The reaction Ru(EtCp)* + H2 → RuH(EtCp)* + H* (with that H on an atom that held the fragment) on OH-terminated a-HfO2 (6.7 groups/nm²) following O–H* + Ru(C5H4C2H5)2(g) → O–Ru(C5H4C2H5)* + C5H5C2H5(g) (1.19 nm² of surface per supercell) was studied in r2SCAN+rVV10 (remark: one patch of a glass that a learned potential made; the reference surface relaxed to a lower form), where its H-O distance at the transition state (a bond that the reaction forms) equals 1.20 Å, its Ru-H distance at the transition state (a bond that the reaction forms) equals 1.73 Å, its H-H distance at the transition state (a bond that the reaction breaks) equals 1.11 Å and its lower bound on the transition state's imaginary frequency equals 786 cm-1.
The reaction C4H12NOSi* + H* → C4H13NOSi at a full inhibitor layer of bis(dimethylamino)dimethylsilane (bound by SiMe2(NMe2)2 + H* → SiC4H12N* + C2H7N; 2.0 per nm²) on (0001) surface of β-Si3N4 with 6.0 OH and 6.0 NH groups per square nanometre (1.50 nm² of surface per supercell) was studied in r2SCAN+rVV10 (remark: the slab has a lower form), where its H-O distance at the transition state (a bond that the reaction forms) equals 1.96 Å, its N-Si distance at the transition state (a bond that the reaction forms) equals 3.34 Å, its N-H distance at the transition state (a bond that the reaction breaks) equals 1.02 Å, its O-Si distance at the transition state (a bond that the reaction breaks) equals 2.53 Å, its lower bound on the transition state's imaginary frequency equals 161 cm-1 and its zero-point correction to the activation barrier equals 0.00 eV.
Within r2SCAN+rVV10, the reaction C2H3O2* + H2O → AcOH + OH* at a full inhibitor layer of acetic acid (bound by AcOH + OH* → C2H3O2* + H2O; 0.7 per nm²) on methylated amorphous SiO2 (a model of SiOCH), with 2.8 Si-CH3 and 1.4 OH per nm² (1.45 nm² cell) (remark: one patch of a glass that a learned potential made; the slab may have a lower form) is found to have a H-O distance at the transition state (a bond that the reaction forms) of 1.11 Å, a O-Si distance at the transition state (a bond that the reaction forms) of 1.77 Å, a O-H distance at the transition state (a bond that the reaction breaks) of 1.31 Å, a O-Si distance at the transition state (a bond that the reaction breaks) of 1.85 Å, a lower bound on the transition state's imaginary frequency of 94 cm-1 and a zero-point correction to the transition-state energy (relative to the separated reactants) of 0.07 eV.